We ran DFT-r2SCAN on alpha-HfW₂O₈ and found that its magnetic moment is 0.00 μB/atom. We ran DFT-r2SCAN on LiB₄ [No. 71] and found that its formation energy is 0.32 eV/atom. When Na₃AgCu₄O₈ [No. 25] is calculated with r²SCAN+U, the magnetic moment is 0.00 μB/atom. We ran r²SCAN+rVV10 on Rb3AsTe3 [C2/c] and found that its density is 4.23 g/cm³, its energy above competing phases is 10 meV/atom and its cohesive energy is 2.75 eV/atom. We ran a learned potential, Reuss's bound at 300 K, on a structure that the potential relaxed and DFT didn't on NiBi [No. 194] and found that its Reuss bulk modulus at 300 K by a learned potential is 91.4 GPa. When the (10-10) surface of LuY2Ga3O9 [P63cm] is calculated with DFT-r2SCAN, the surface energy is 1.14 J/m2. We ran r²SCAN+rVV10 on NaBi₂ [No. 65] and found that its magnetic moment is 0.00 μB/atom. When ZnAlAsSe [R3m] is calculated with HSE06 with spin-orbit coupling where it matters, at 300 K, the density-of-states mass of the holes in HSE06 is 0.52 mₑ. When TiTa₃ [No. 223] (spin-orbit: if heavy) is calculated with Eliashberg theory (on r²SCAN's linear response, with PBEsol's spin-orbit correction), the coherence length without defects is 42 nm, the spread of the superconducting gap over the Fermi surface in r2SCAN, with any correction for spin-orbit coupling is 42 % and the product of λ and the phonons' mean square energy in r2SCAN, with any correction for spin-orbit coupling is 166 meV². When TlIn4 [I4/m] is calculated with r²SCAN+rVV10, the plasma frequency along a is 9.04 eV, the plasma frequency along b is 9.04 eV, the plasma frequency along c is 9.15 eV and the highest plasma frequency of any direction is 9.15 eV. When mcconnellite (CuCrO₂) (temperature: 300) is calculated with Boltzmann equation in r²SCAN+U, the mean width of the phonons, as a share of their frequency, at 300 K by the Boltzmann equation in r2SCAN+U is 0.92 % and the share of the lattice thermal conductivity that is tunnelling between modes at 300 K by the Boltzmann equation in r2SCAN+U is 0.22 %. We ran DFT-r2SCAN on Hf₂B₂C(101̄2) [No. 194] and found that its work function is 3.58 eV.